Computed values

According to DFT-PBEsol, a (100) slab of Zr2Al3 [Fdd2, no. 43] (9.6 Å film) has a workfunction of 3.92 eV.
According to DFT-r2SCAN, the (100) surface of Pd8Au [I4/mmm] (16.5 Å film) has a workfunction of 4.78 eV.
According to DFT-r2SCAN, the (11-20) surface of Pt2CuZn [R-3m] (8.3 Å film) has a workfunction of 4.79 eV.
At the N12 level, a (100) slab of La3B2N4 [Immm, no. 71] (7.2 Å film) shows a workfunction of 2.54 eV.
At the v2-sregTM level, a (10-10) slab of CaLa2Te3 [P-3m1, no. 164] (3.9 Å film) shows a workfunction of 3.80 eV.
At the HSEsol level, a (100) slab of Ti7Nb3 [C2/m, no. 12] (13.0 Å film) shows a workfunction of 3.81 eV.
At the DFT-PBEsol level, a (110) slab of NbAlC [P4/nmm, no. 129] (4.4 Å film) shows a workfunction of 3.71 eV.
At the r²SCAN+SOC level, a (11-20) slab of BaPtZnIn [R3m, no. 160] (9.0 Å film) shows a workfunction of 3.18 eV.
At the DFT-HSE06 level, a (001) film of Au6Cu5In (about 13 Å thick ({110} on the underlying cubic axes), with Ni for the outermost Au) shows a workfunction of 4.51 eV.
According to r²SCAN+SOC, a (010) slab of ordered Ta0.5Nb0.5Ge2 [C2/m, no. 12] (10.1 Å film) has a workfunction of 4.53 eV.
At the HSEsol level, a (100) slab of Sc5Sb4S [I4/mmm, no. 139] (6.0 Å film) shows a workfunction of 3.98 eV.
According to DFT-PBEsol, a (110) slab of BaLa8Ir4 [C2/m, no. 12] (4.1 Å film) has a workfunction of 2.66 eV.
At the DFT-HSE06 level, a (110)-oriented film of RhNiAl2 (about 12 Å thick, with Ga for the outermost Al) shows a workfunction of 4.86 eV.
According to DFT-HSE06, a (10-10) slab of BaCa3Pd [P63/mmc, no. 194] (14.1 Å film) has a workfunction of 2.49 eV.
At the DFT-r2SCAN level, a (001) slab of Mg2La2Sb2N [I4/mmm, no. 139] (8.0 Å film) shows a workfunction of 1.71 eV.
According to DFT-r2SCAN, a (110)-oriented film of CaY2Ru (about 10 Å thick (on the ordered crystal's own axes), with Sr for the outermost Ca) has a workfunction of 2.91 eV.
At the HSEsol+SOC level, a (11-20)-oriented film of Sc2SiS (about 7 Å thick ({110} on the underlying cubic axes)) shows a workfunction of 4.00 eV.
According to DFT-r2SCAN, a (110) slab of ScFeIrRh [F-43m, no. 216] (4.4 Å film) (remark: doubtful) has a workfunction of 4.03 eV.
At the HSE12s level, a (010) slab of SrAgAl2Si [Imm2, no. 44] (4.4 Å film) shows a workfunction of 3.42 eV.
According to DFT-r2SCAN, a (11-20) slab of V2CGe [R3m, no. 160] (8.8 Å film) has a workfunction of 4.07 eV.
At the DFT-PBEsol level, a (100) slab of LaNbMnGe2 [I-4m2, no. 119] (4.0 Å film) shows a workfunction of 3.69 eV.
According to optB88-vdW, a (100)-oriented film of NiAl2 (about 8 Å thick ({100} on the underlying tetragonal axes), with In for the outermost Al) has a workfunction of 4.30 eV.
According to DFT (LDA), a (110) slab of Ca3PbH2 [Cmcm, no. 63] (6.9 Å film) has a workfunction of 3.06 eV.
At the DFT-PBEsol level, a (001) slab of V3Cu2 [I4/mmm, no. 139] (20.6 Å film) shows a workfunction of 4.64 eV.
At the DFT-PBEsol level, the (100) surface of V3Co7 [C2/m] (6.2 Å film) (remark: doubtful) shows a workfunction of 4.08 eV.
According to DFT-PBEsol, a (110) slab of ordered NbW0.5Mo0.5 [P4/mmm, no. 123] (4.5 Å film) has a workfunction of 4.51 eV.
According to DFT-PBEsol, a (10-10) slab of ScRu3Sn2 [P-3m1, no. 164] (3.9 Å film) has a workfunction of 3.17 eV.
At the DFT-PBEsol level, a (110) slab of Zr5Ti4Ir4 [I4/m, no. 87] (14.9 Å film) shows a workfunction of 3.54 eV.
According to HISS+SOC, a (110)-oriented film of LuCd (about 13 Å thick, with Hg for the outermost Cd) has a workfunction of 3.90 eV.
According to DFT-r2SCAN, a (100) film of Pd5Ni7 (about 12 Å thick ({10-12} on the underlying hexagonal axes), with Pt for the outermost Pd) has a workfunction of 4.90 eV.
At the DFT (LDA) level, a (001) slab of V6Mo2Mn [C2/m, no. 12] (18.9 Å film) shows a workfunction of 3.88 eV.
At the DFT-HSE06 level, the (11-20) surface of Mg4Rh2SnGe [P-6m2] (11.0 Å film) shows a workfunction of 4.22 eV.